## Br⁺ elimination from LaOBr⁺ in vacuum to yield LaO
ωB97M-V//ωB97X-D3(BJ) results
remark: not checked against measurements
dissociation energy (T = 0 K): 7.11 eV

## gas-phase dissociation MoOCl(NEt2)⁺ → MoCl(NEt2)⁺ (rearranged) + O
ωB97M-V//ωB97X-D3(BJ) results
remark: not checked against measurements
dissociation energy (T = 0 K): 5.70 eV

## gas-phase dissociation ZnH(OEt)⁺ → Zn(OEt) + H⁺
ωB97M-V//ωB97X-D3(BJ) results
remark: not checked against measurements
dissociation energy (T = 0 K): 7.85 eV

## gas-phase dissociation O3⁺ (much stretched) → O2⁺ + O, parent molecule: ozone
ωB97M-V//ωB97X-D3(BJ) results
remark: not checked against measurements; spin-contaminated; DFT may falsely share the charge between the ion's pieces
dissociation energy (T = 0 K): 0.73 eV

## gas-phase dissociation Ga(OAc)3⁻ (rearranged) → Ga(OAc)2 + OAc⁻
ωB97M-V//ωB97X-D3(BJ) results
remark: not checked against measurements
dissociation energy (T = 0 K): 1.89 eV

## gas-phase dissociation CuCp(C2Me2)⁻ → Cu(C2Me2) + Cp⁻, C2Me2: 2-butyne
ωB97M-V//ωB97X-D3(BJ) results
remark: not checked against measurements; the ion is at best metastable; a dipole-bound anion wouldn't show in this basis
dissociation energy (T = 0 K): 1.69 eV

## gas-phase dissociation GaMe2(PH3)⁻ → GaMe(PH3)⁻ + CH3
ωB97M-V//ωB97X-D3(BJ) results
remark: not checked against measurements; a structure keeps a stray imaginary mode
dissociation energy (T = 0 K): 2.49 eV

## gas-phase dissociation FeCpEt(CO)⁻ (rearranged) → FeEt(CO)⁻ + Cp
ωB97M-V//ωB97X-D3(BJ) results
remark: not checked against measurements; the double hybrid and the other functionals disagree; spin-contaminated
dissociation energy (T = 0 K): 3.20 eV

## the gas-phase dissociation SiF(NH3)⁺ → Si(NH3)⁺ + F
ωB97M-V//ωB97X-D3(BJ) results
remark: not checked against measurements
dissociation energy (T = 0 K): 6.46 eV

## the gas-phase dissociation MoO2F2⁻ → MoOF2⁻ + O
ωB97M-V//ωB97X-D3(BJ) results
remark: not checked against measurements; unsure, as CCSD(T) disagrees
dissociation energy (T = 0 K): 6.53 eV

## gas-phase dissociation MoOCl(NEtMe)⁻ → MoO(NEtMe)⁻ + Cl
ωB97M-V//ωB97X-D3(BJ) results
remark: not checked against measurements
dissociation energy (T = 0 K): 5.03 eV

## gas-phase fragmentation [MnI(CO)5]⁺ → [MnI(CO)4]⁺ + CO
ωB97M-V//ωB97X-D3(BJ) results
remark: not checked against measurements; far from the other functionals; the double hybrid and the other functionals disagree; a ground state's spin is unsure
dissociation energy (T = 0 K): 0.45 eV

## gas-phase reaction SnH2(CF3)⁻ → SnH2 + CF3⁻
ωB97M-V//ωB97X-D3(BJ) results
remark: not checked against measurements
dissociation energy (T = 0 K): 2.50 eV

## the gas-phase dissociation iPrNH2⁺ → iPr + NH2⁺, parent molecule: isopropylamine
ωB97M-V//ωB97X-D3(BJ) results
remark: not checked against measurements
dissociation energy (T = 0 K): 6.08 eV

## gas-phase dissociation Sn(CH2Ph)Cl3⁺ → Sn(CH2Ph)Cl2 + Cl⁺
ωB97M-V//ωB97X-D3(BJ) results
remark: not checked against measurements
dissociation energy (T = 0 K): 8.08 eV

## the gas-phase dissociation PtBr(CO)2⁻ → Pt(CO)2⁻ + Br
ωB97M-V//ωB97X-D3(BJ) results
remark: not checked against measurements
dissociation energy (T = 0 K): 3.86 eV

## bond cleavage in isolated RuF2(NH2)⁻ giving RuF2⁻ + NH2
ωB97M-V//ωB97X-D3(BJ) results
remark: not checked against measurements
dissociation energy (T = 0 K): 2.13 eV

## gas-phase dissociation HfCl4(NHMe2)⁺ (in loosely held pieces) → HfCl4 + HNMe2⁺
ωB97M-V//ωB97X-D3(BJ) results
remark: not checked against measurements
dissociation energy (T = 0 K): 0.37 eV

## CF3CH2⁻ formation by gas-phase elimination of atomic I from CF3CH2I⁻, parent molecule: 1,1,1-trifluoro-2-iodoethane
ωB97M-V//ωB97X-D3(BJ) results
remark: not checked against measurements
dissociation energy (T = 0 K): 1.87 eV

## reaction FeCl⁻(g) → Fe(g) + Cl⁻(g)
ωB97M-V//ωB97X-D3(BJ) results
remark: not checked against measurements
dissociation energy (T = 0 K): 1.51 eV

## unimolecular decomposition of the free ZrClBr2 cation to Cl + ZrBr2⁺
ωB97M-V//ωB97X-D3(BJ) results
remark: not checked against measurements
dissociation energy (T = 0 K): 4.59 eV

## gas-phase dissociation Ta(NtBu)(NEt2)3⁻ → Ta(NtBu)(NEt2)2⁻ + NEt2
ωB97M-V//ωB97X-D3(BJ) results
remark: not checked against measurements; the ion is at best metastable
dissociation energy (T = 0 K): 3.18 eV

## CH⁻ formation by gas-phase elimination of atomic O from HCO⁻
ωB97M-V//ωB97X-D3(BJ) results
remark: not checked against measurements
dissociation energy (T = 0 K): 7.40 eV

## gas-phase dissociation FeCp(SiH3)(CO)2⁺ → FeCp(SiH3)(CO) + CO⁺
ωB97M-V//ωB97X-D3(BJ) results
remark: not checked against measurements; the double hybrid and the other functionals disagree
dissociation energy (T = 0 K): 8.44 eV

## SnBr3⁻ formation by gas-phase elimination of atomic Cl from SnClBr3⁻
ωB97M-V//ωB97X-D3(BJ) results
remark: not checked against measurements
dissociation energy (T = 0 K): 2.04 eV

## gas-phase dissociation SiMe3Br⁻ (in loosely held pieces) → SiMe3 + Br⁻
ωB97M-V//ωB97X-D3(BJ) results
remark: not checked against measurements; the ion is at best metastable
dissociation energy (T = 0 K): 0.44 eV

## Br⁺ elimination from SeBr3⁺ in vacuum to yield SeBr2
ωB97M-V//ωB97X-D3(BJ) results
remark: not checked against measurements
dissociation energy (T = 0 K): 4.41 eV

## gas-phase dissociation MoCpF2⁺ → MoF2⁺ + Cp
ωB97M-V//ωB97X-D3(BJ) results
remark: not checked against measurements; a ground state's spin is unsure
dissociation energy (T = 0 K): 5.15 eV

## O⁺ elimination from SbO2⁺ in vacuum to yield SbO
ωB97M-V//ωB97X-D3(BJ) results
remark: not checked against measurements; a ground state's spin is unsure
dissociation energy (T = 0 K): 6.77 eV

## gas-phase dissociation Cu(OEt)⁻ → Cu⁻ + OEt
ωB97M-V//ωB97X-D3(BJ) results
remark: not checked against measurements; a structure keeps a stray imaginary mode
dissociation energy (T = 0 K): 2.39 eV

## gas-phase dissociation AlCpMe2⁺ → AlCpMe + CH3⁺
ωB97M-V//ωB97X-D3(BJ) results
remark: not checked against measurements
dissociation energy (T = 0 K): 5.14 eV

## unimolecular decomposition of the free TaCl2Br2 cation to Cl + TaClBr2⁺
ωB97M-V//ωB97X-D3(BJ) results
remark: not checked against measurements
dissociation energy (T = 0 K): 4.70 eV